Simulation summary

With r2SCAN, we obtain for Cs2Sr2(CO3)3 in I2_13 an rms vibrational amplitude of cesium along a single axis at T = 298 K of 0.132 Å, an rms vibrational amplitude of strontium along a single axis at T = 298 K of 0.118 Å, an rms vibrational amplitude of carbon along a single axis at T = 298 K of 0.117 Å and an rms vibrational amplitude of oxygen along a single axis at T = 298 K of 0.169 Å.
Calculations on In(NO3)3 in Cc with r2SCAN yield an rms vibrational amplitude of indium along a single axis at T = 298 K of 0.125 Å, an rms vibrational amplitude of nitrogen along a single axis at T = 298 K of 0.152 Å and an rms vibrational amplitude of oxygen along a single axis at T = 298 K of 0.178 Å.
Calculations on Na2ZnGe2S6 in Cc with r2SCAN yield an rms vibrational amplitude of sodium along a single axis at T = 298 K of 0.199 Å, an rms vibrational amplitude of zinc along a single axis at T = 298 K of 0.129 Å, an rms vibrational amplitude of germanium along a single axis at T = 298 K of 0.110 Å and an rms vibrational amplitude of sulfur along a single axis at T = 298 K of 0.131 Å.
Calculations on AgHg2BS4 in Pmn2_1 with r2SCAN yield an rms vibrational amplitude of silver along a single axis at T = 298 K of 0.184 Å, an rms vibrational amplitude of mercury along a single axis at T = 298 K of 0.174 Å, an rms vibrational amplitude of boron along a single axis at T = 298 K of 0.099 Å and an rms vibrational amplitude of sulfur along a single axis at T = 298 K of 0.119 Å.
Calculations on Sc2Si3 in Fdd2 with r2SCAN yield an rms vibrational amplitude of scandium along a single axis at T = 298 K of 0.073 Å and an rms vibrational amplitude of silicon along a single axis at T = 298 K of 0.081 Å.
Calculations on Cu2CdGeTe2S2 in C2 with r2SCAN yield an rms vibrational amplitude of copper along a single axis at T = 298 K of 0.132 Å, an rms vibrational amplitude of cadmium along a single axis at T = 298 K of 0.126 Å, an rms vibrational amplitude of germanium along a single axis at T = 298 K of 0.095 Å, an rms vibrational amplitude of tellurium along a single axis at T = 298 K of 0.102 Å and an rms vibrational amplitude of sulfur along a single axis at T = 298 K of 0.102 Å.
Calculations on ordered Sn0.5Ge0.5Se2 in P-42c with r²SCAN+rVV10 yield an rms vibrational amplitude of tin along a single axis at T = 298 K of 0.115 Å, an rms vibrational amplitude of germanium along a single axis at T = 298 K of 0.116 Å and an rms vibrational amplitude of selenium along a single axis at T = 298 K of 0.136 Å.
Calculations on ordered AgTe0.5SeS0.5 in Cc with r²SCAN+rVV10 yield an rms vibrational amplitude of silver along a single axis at T = 298 K of 0.181 Å, an rms vibrational amplitude of tellurium along a single axis at T = 298 K of 0.125 Å, an rms vibrational amplitude of selenium along a single axis at T = 298 K of 0.134 Å and an rms vibrational amplitude of sulfur along a single axis at T = 298 K of 0.144 Å.
With r²SCAN+rVV10, we obtain for PO2F in P2_12_12_1 an rms vibrational amplitude of phosphorus along a single axis at T = 298 K of 0.102 Å, an rms vibrational amplitude of oxygen along a single axis at T = 298 K of 0.141 Å and an rms vibrational amplitude of fluorine along a single axis at T = 298 K of 0.139 Å.
With r2SCAN, we obtain for SrGa2S4 in I422 an rms vibrational amplitude of strontium along a single axis at T = 298 K of 0.117 Å, an rms vibrational amplitude of gallium along a single axis at T = 298 K of 0.100 Å and an rms vibrational amplitude of sulfur along a single axis at T = 298 K of 0.104 Å.
Calculations on ZrAsO4 in Cm with r2SCAN yield an rms vibrational amplitude of zirconium along a single axis at T = 298 K of 0.072 Å, an rms vibrational amplitude of arsenic along a single axis at T = 298 K of 0.074 Å and an rms vibrational amplitude of oxygen along a single axis at T = 298 K of 0.105 Å.
Calculations on BiI2Br in C2/m with r²SCAN+rVV10 yield an rms vibrational amplitude of bismuth along a single axis at T = 298 K of 0.149 Å, an rms vibrational amplitude of iodine along a single axis at T = 298 K of 0.172 Å and an rms vibrational amplitude of bromine along a single axis at T = 298 K of 0.176 Å.